First-principles data

compound, symmetry, system, theory, remark, result
C8O4S2, Pnnm, on the lattice of C8O4Se2, HSE06+D3, doubtful: it relaxed to a cell whose proportions differ from the given one's by over 8%, theoretical min. direct gap 2.405 eV
ordered PbS₀.₆Se₀.₄, #71, -, evGW0@PBEsol, -, theoretical bandgap 0.46 eV
Hf₄MoGa, #124, -, WC, -, theoretical bandgap 0.00 eV
Bi₂TeO₆, #64, -, N12-SX, -, theoretical min. direct gap 2.978 eV; median energy of optical transitions 8.476 eV
Mg₂Hg₃Zn₂Te₇, #160, -1.5% (101̄0) biaxial strain, r2SCAN, -, a 4.562 Å; unit-cell edge length c 76.84 Å; crystallographic density D_x 6.116 g cm⁻³; average nearest-neighbor distance 2.733 Å; min. Zn–1NN distance 2.644 Å; largest Zn–ligand distance in the first coordination shell 2.740 Å
MgTaPtAu, P4mm, -, LAK, -, DOS within ~0.4 eV of E_F 0.527 states/eV per atom
La₃Ni₂N₆, #139, -, PET-OMat-S (machine-learned potential), -, lowest zone-center optical phonon frequency (negative if imaginary) 76.67 cm-1
PtNi2Ga, I-4m2, -, MACE-MPA-0 (machine-learned potential), -, lowest zone-center optical phonon frequency (negative if imaginary) 113.3 cm-1
CuPdCo₂O₄, #10, -, SevenNet-l3i5 (machine-learned potential), without LO-TO splitting, ω_max(Γ) 593 cm-1
CsAgPtF6, P312, on the lattice of RbAgPtF6, HSE06, -, effective mass of electrons 3.13 m₀
SrMnAl₆, #123, -, PBEsol, -, theoretical bandgap 0.00 eV
ScKS₂O₈, #12, -, MACE-MPA-0 (machine-learned potential), -, ΔE_f -2.23 eV per atom